DFT results

Formula	System	Functional	Remark	Kinetic energy of the transmitted H [eV]	Share of its energy that the transmitted H keeps [%]	Exit angle of the transmitted H (from the normal) [degrees]	Scattering angle of the transmitted H (from its incident direction) [degrees]
F/Si(100) at a coverage of 13.5 atoms/nm² (starting from the clean p(2×2) buckled-dimer surface)	one impact of a neutral 25 eV H atom, normal-incidence trajectory, lateral offset 0.72 Å from F (1.0 Å above top) and 1.81 Å from Si (0.2 Å below top), T = 0 K	r²SCAN molecular dynamics	not checked against measurements; the slab is thin for this impact; one trajectory, not a mean	20.88	83.5	49	49